First-principles data

| crystal | space group | case | method | result |
|---|---|---|---|---|
| Ba2HgAs2 | Cmc21 | - | HSE | theoretical smallest direct gap 0.646 eV |
| La2SnBr2 | R-3m | +2% biaxial strain parallel to (0001) | LDA | theoretical smallest direct gap 0.525 eV |
| Li2TaNbO6 | Imm2 | - | mBEEF | theoretical smallest direct gap 3.109 eV |
| Mg10N4SeS3 | P1 | - | HSE12s+SOC | theoretical smallest direct gap 2.441 eV; hole mass (harmonic mean over directions) 0.492 m_e |
| K2CaTiSe4 | P2/m | - | HSEsol | theoretical smallest direct gap 0.907 eV |
| B2Sc3N4P | I-4m2 | - | HSE | theoretical smallest direct gap 1.273 eV |
| In4Al2P3Sb2As | R3 | -0.75% biaxial strain parallel to (10-10) | GW (G0W0@r2SCAN) | theoretical smallest direct gap 0.545 eV |
| MgZnSn2O6 | R3 | - | GGA-PBEsol | theoretical smallest direct gap 1.840 eV |
| Al7N3Sb2As2 | P1 | - | r²SCAN | theoretical smallest direct gap 1.227 eV |
| CsPbBr3 | R-3c | - | TPSS | theoretical smallest direct gap 2.132 eV |
| Cs2U2O7 | C2/m | +2.25% biaxial strain in the (001) plane | B3PW91 | theoretical smallest direct gap 3.745 eV |
| Sr4Hf3O10 | I4/mmm | -0.5% biaxial strain parallel to (110) | r²SCAN | theoretical smallest direct gap 4.507 eV |
| PbBiSe2F | P4/nmm | - | GGA-PBEsol | theoretical smallest direct gap 0.854 eV |
| C3H5AuFN | P21/m | - | r2SCAN+D3(BJ) | theoretical smallest direct gap 4.052 eV |
| MgZnSe2 | R3m | - | sX-LDA | theoretical smallest direct gap 2.471 eV |
| SbCl5 | P21/c | - | LC-ωPBE | theoretical smallest direct gap 8.519 eV |